DFT results

Compound	Space group	Functional	Result
Ni2Pt	C2/m	r2SCAN	mass density 13.84 g/cm3; cohesive energy 5.08 eV/atom; density of states at the Fermi energy 0.724 per eV per atom
MoPt3	C2/m	PBEsol	mean atomic volume 15 Å³/atom
Tl₂Cr₃O₁₂	P2₁/c, #14	r²SCAN+U	bulk modulus B 22 GPa
RhIr₃GaGe₃	Pm, #6	PBEsol	mean atomic volume 15 Å³/atom
Li₅Mo₇Si₄N₁₈	P3m1, #156	r2SCAN	mass density 5.27 g/cm3; cohesive energy 5.32 eV/atom; density of states at the Fermi energy 0.32 per eV per atom
ScMg₂(0001) surface	P3̄m1, #164	r2SCAN	specific surface energy 0.8 J m⁻²
Sc₂Hf₃Ir₃Cu₂Sn₂Sb₃	R3m, #160	r2SCAN	mass density 10.45 g/cm3; signed distance to the hull of all other phases (positive above) 15 meV per atom; cohesive energy 5.55 eV/atom
Be₂GeSiN₄	Pc, #7	r2SCAN	mean atomic volume 9 Å³/atom